monoclinic ZrWS3Se (Pm, monoclinic), under uniaxial strain of +1.5% in the [001] direction; GFN1-xTB (tight binding) (remark: doubtful: it relaxed to a cell whose proportions differ from the given one's by over 8%); volume: 20.0 Å³ per atom
orthorhombic BaSr3SeTe3 (Amm2, orthorhombic), -2% equibiaxial strain in (010); hybrid DFT (HSE06); volume: 36.0 Å³ per atom
tetragonal intermetallic Fe8Ag (I4/mmm, tetragonal), ferromagnetic order; DFT (r2SCAN); volume: 12.5 Å³ per atom
tetragonal EuAgTeF (P4/nmm, tetragonal), under uniaxial strain of +1.5% in the [110] direction; MACE-MPA-0 (machine-learned potential); volume: 22.8 Å³ per atom